Calculated properties

| crystal | space group | case | functional | remark | result |
|---|---|---|---|---|---|
| SnWNbS₆ | Cm | isolated sheet, thickness of 2 layers | r2SCAN+D3(BJ)-ATM | - | average DOS within approximately ±0.2 eV of the Fermi level 0.351 states/eV per atom |
| IrTe₅ (010) surface | C2/m | t_film = 8.1 Å | r2SCAN+SOC | - | calculated Eg 0.0 eV |
| CaZn4Al2 | I4/mmm | Tl substituting for Al, 1 in 8 | r2SCAN+SOC | - | average DOS within approximately ±0.4 eV of the Fermi level 0.356 states/eV per atom |
| AlGa₂P₂Sb (010) surface | Cm | t_film = 6.0 Å | GGA-PBEsol | doubtful: the gap is so narrow that the bands may be crossed or inverted | calculated min. direct gap 0.451 eV |
| Ni₂GdO₄ | I4₁/a | neutral native oxygen interstitial, calculated in a cell of 28 atoms | HISS | - | total spin moment ms of the cell 32 Bohr magnetons; largest on-site spin moment 6.928 Bohr magnetons |
| MnLiCsTe₂ | I-4m2 | neutral native manganese interstitial, calculated in a cell of 45 atoms | GGA-PBEsol | not the ground state | calculated E_LUMO − E_HOMO 0.071 eV |
| MgMoN2 | P63/mmc | Ge substituting for Mg, 1 in 8 | HSE | - | substitutional energy 4.9 eV |
| Ir₃VTi₄ | I4/mmm | - | PET-OMat-S (machine-learned potential) | - | enthalpy of formation -0.8 eV atom⁻¹ |
| Nb₂Ta₈Zr | - | (001) slab, ~7 Å thick, indexed on the ordered crystal's axes, outermost Ta replaced by W | HSE | - | calculated Eg 0.0 eV |
| Ni₄Sn₂SeS₅ | Cm | - | r²SCAN | - | atomic volume 17 Å³ per atom |
| GaHgTeI | - | neutral gallium-on-tellurium antisite defect in a sheet, calculated in a cell of 36 atoms | r2SCAN+D4 | doubtful | work function Φ 5.0 eV |
| CoPtO₂ | R-3m | substitutional selenium on the cobalt site, 1/7 substitution | GGA-PBEsol | - | average DOS within approximately ±0.4 eV of the Fermi level 0.468 states/eV per atom |
| C15 Co₂Ti | Fd-3m | substitutional indium on the titanium site, 1/8 substitution | LAK | - | average DOS within approximately ±0.4 eV of the Fermi level 1.322 states/eV per atom |
| Ga₂Ti₂Y (100) surface | I4/mmm | t_film = 6.0 Å | HISS | - | net magnetization 0.8 μ_B/atom |
| PdNb₂ (100) surface | Fmmm | t_film = 9.0 Å | r²SCAN | - | average DOS within approximately ±0.2 eV of the Fermi level 1.074 states/eV per atom |
| Mo₃Ti | Fm-3m | substitutional scandium on the titanium site, 1/8 substitution | MVS | - | average DOS within approximately ±0.4 eV of the Fermi level 0.828 states/eV per atom |
| MoWTi₂Te₈ | P-6m2 | neutral molybdenum vacancy defect, calculated in a cell of 48 atoms | r²SCAN | - | average DOS within approximately ±0.4 eV of the Fermi level 0.462 states/eV per atom |
| In₃Ir₂TiZr₂ | Amm2 | - | r²SCAN | - | atomic volume 19 Å³ per atom |
| Bi₂CuCa | P4/nmm | substitutional antimony on the bismuth site (8-fold site), 1/16 substitution | HSEsol | doubtful | average DOS within approximately ±0.4 eV of the Fermi level 0.364 states/eV per atom |
| ZrAgAl | P63/mmc | - | MS0 | - | average DOS within approximately ±0.2 eV of the Fermi level 0.857 states/eV per atom |
| ε-TiO | - | - | PBEsol+DMFT | - | largest long-lived d-shell local moment in the paramagnetic state 0.061 Bohr magnetons; largest instantaneous d-shell magnetic moment 1.476 Bohr magnetons |
| Sn₂Mg₆O | P-3m1 | - | GGA-PBEsol | - | K0 57 GPa |
| Sn₂FeMgO₆ | R3 | neutral tin vacancy defect (site 1 of 2), calculated in a cell of 40 atoms | PBEsol+DMFT | - | largest long-lived d-shell local moment in the paramagnetic state 4.737 Bohr magnetons; largest instantaneous d-shell magnetic moment 4.761 Bohr magnetons |
| Sr₄O₂TeSe | Amm2 | - | SevenNet-l3i5 (machine-learned potential) | - | maximum zone-centre phonon frequency ω_max of the modelled cell 386.9 cm-1 |
| CsCl-type InRh | - | substitutional manganese on the rhodium site, 1/16 substitution | optPBE-vdW | - | average DOS within approximately ±0.4 eV of the Fermi level 0.478 states/eV per atom |
| Ni₃Pt₃Fe | Cm | - | PBEsol+DMFT | - | largest long-lived d-shell local moment in the paramagnetic state 2.639 Bohr magnetons; largest instantaneous d-shell magnetic moment 2.858 Bohr magnetons |
| CsCl-type RuSi | - | substitutional sodium on the silicon site, 1/16 substitution | r2SCAN+D3(BJ)-ATM | - | substitutional energy 1.5 eV |
| Ba2CN2I2 | C2/m | (010) surface, 9.5 Å film | GGA-PBEsol | - | surface energy σ 0.3 J/m² |
| NiCo₂Fe₃ (11-20) surface | P3m1 | t_film = 7.3 Å | r²SCAN | not the ground state | average DOS within approximately ±0.2 eV of the Fermi level 0.692 states/eV per atom; degree of spin polarisation around EF -59.37 %; largest on-site spin moment 3.222 Bohr magnetons |
| NiPdPtCo | I-4m2 | - | EAM (force field) | - | lowest optical-branch frequency at the BZ center (negative for an imaginary mode) 114.1 cm-1 |
| LiNbO3-type TiMgO₃ | - | substitutional sodium on the titanium site, 1/8 substitution | r2SCAN-L | - | total spin moment ms of the cell 3 Bohr magnetons; largest on-site spin moment 0.567 Bohr magnetons |
| LiCsSeO₄ (110) surface | F-43m | t_film = 5.8 Å | HSE | - | ⟨dNN⟩ 1.865 Å; extent of the slab's atomic coordinates along the surface normal 4.058 Å; shortest interatomic distance 1.631 Å |